DFT results

According to rev-vdW-DF2, a 6-atom Ag cluster on CH₃-terminated Si(111), with one CH₃ per top-layer Si atom (non-reacted adsorption configuration) (remark: the same calculation in r2SCAN+rVV10 missed its lab check; may include a change of the surface itself) has an energy of the heaped or upright form less the flat-lying form of 0.16 eV.